Simulation summary

- Bi adatom on freestanding h-BN monolayer with one B vacancy and 3 O substituents on its rim, as-landed position, N_sheet = 71 with PBC: HSE06+rVV10 on r2SCAN+rVV10 geometries highest filled level relative to the vacuum (on the atom's side) -5.42 eV, lowest empty level relative to the vacuum (on the atom's side) -2.78 eV
- Ti adatom on a free-standing 1H-WS2 monolayer with a nearest-neighbour S divacancy in the top layer, adsorbed from above, 79-atom sheet supercell: r2SCAN+rVV10 highest filled level relative to the vacuum (on the atom's side) -5.42 eV, lowest empty level relative to the vacuum (on the atom's side) -4.33 eV
- one Sc atom on free-standing pristine monolayer 1T-PtS2, where it lands, in a periodic sheet of 48 atoms: r2SCAN+rVV10 highest filled level relative to the vacuum (on the atom's side) -5.27 eV, lowest empty level relative to the vacuum (on the atom's side) -4.77 eV
- single Ag atom on suspended 1H-MoS2 monolayer with a nearest opposite-face pair of S vacancies at 4% biaxial tension, as-landed position, N_sheet = 79 with PBC: HSE06+rVV10 on r2SCAN+rVV10 geometries highest filled level relative to the vacuum (on the atom's side) -5.93 eV, lowest empty level relative to the vacuum (on the atom's side) -4.82 eV
- one V atom on free-standing monolayer 1H-WS2 with one W vacancy, where it lands, in a periodic sheet of 80 atoms: r2SCAN+rVV10 highest filled level relative to the vacuum (on the atom's side) -5.18 eV, lowest empty level relative to the vacuum (on the atom's side) -4.84 eV
- one In atom on free-standing monolayer 1H-WSe2 with O in place of one Se of the upper face, where it lands from above, in a periodic sheet of 81 atoms: HSE06+rVV10 on r2SCAN+rVV10 geometries (remark: the spin state depends on the k-mesh) highest filled level relative to the vacuum (on the atom's side) -3.58 eV, lowest empty level relative to the vacuum (on the atom's side) -3.33 eV
- K adatom on a free-standing 1H-WSe2 monolayer with a nearest-neighbour Se divacancy in the top layer, adsorbed from above, 79-atom sheet supercell: r2SCAN+rVV10 highest filled level relative to the vacuum (on the atom's side) -4.07 eV, lowest empty level relative to the vacuum (on the atom's side) -3.60 eV
- isolated Au atom on a suspended pristine 1T-HfSe2 monolayer, as-landed position, N_sheet = 48 with PBC: r2SCAN+rVV10 (remark: the spin state depends on the k-mesh) highest filled level relative to the vacuum (on the atom's side) -5.00 eV, lowest empty level relative to the vacuum (on the atom's side) -4.85 eV
- Pd adatom on freestanding pristine 1H-MoS2 monolayer, biaxially stretched by 6%, as-landed position, N_sheet = 81 with PBC: HSE06+rVV10 on r2SCAN+rVV10 geometries highest filled level relative to the vacuum (on the atom's side) -5.90 eV, lowest empty level relative to the vacuum (on the atom's side) -5.09 eV
- single Ta adatom on freestanding single-layer h-BN with an B-centred tetravacancy (central B and its three neighbours removed), as-landed position, N_sheet = 68 with PBC: HSE06+rVV10 on r2SCAN+rVV10 geometries highest filled level relative to the vacuum (on the atom's side) -4.07 eV, lowest empty level relative to the vacuum (on the atom's side) -2.45 eV
- one Ag atom on free-standing monolayer 1H-WS2 with a vacancy of one W and all its six S neighbours, where it lands, in a periodic sheet of 74 atoms: HSE06+rVV10 on r2SCAN+rVV10 geometries highest filled level relative to the vacuum (on the atom's side) -5.87 eV, lowest empty level relative to the vacuum (on the atom's side) -5.31 eV
- Ga adatom on a free-standing h-BN monolayer with a 21.8° 5-7 grain boundary with B-B bonds, adsorbed from above, 96-atom sheet supercell: r2SCAN+rVV10 (remark: the cell has a second, opposite boundary) highest filled level relative to the vacuum (on the atom's side) -3.76 eV, lowest empty level relative to the vacuum (on the atom's side) -2.71 eV
- lone Cu adatom on a suspended h-BN sheet, one layer thick, with one SW defect, adsorbed from above, 72-atom sheet supercell: r2SCAN+rVV10 (remark: the atom heals the defect) highest filled level relative to the vacuum (on the atom's side) -4.23 eV, lowest empty level relative to the vacuum (on the atom's side) -3.03 eV
- Rh adatom on a free-standing 1T-HfS2 monolayer containing a single top-layer S vacancy, adsorbed from above, 47-atom sheet supercell: r2SCAN+rVV10 highest filled level relative to the vacuum (on the atom's side) -6.59 eV, lowest empty level relative to the vacuum (on the atom's side) -6.04 eV
- one Mn atom adsorbed on free-standing monolayer h-BN perforated by a six-atom (one-ring) hole, as-landed position, N_sheet = 66 with PBC: HSE06+rVV10 on r2SCAN+rVV10 geometries highest filled level relative to the vacuum (on the atom's side) -5.80 eV, lowest empty level relative to the vacuum (on the atom's side) -3.33 eV
- one Na atom on free-standing monolayer 1T-HfS2 with two S vacancies, one in each face and as close as they can be, where it lands, in a periodic sheet of 46 atoms: HSE06+rVV10 on r2SCAN+rVV10 geometries highest filled level relative to the vacuum (on the atom's side) -4.39 eV, lowest empty level relative to the vacuum (on the atom's side) -4.11 eV